Computed values

Q: What does PBEsol give for Hf3CoRu2B3 [Amm2]?
A: The mixing enthalpy with respect to P-62m HfRuB and P-62m HfCoB is 6.190 meV per atom.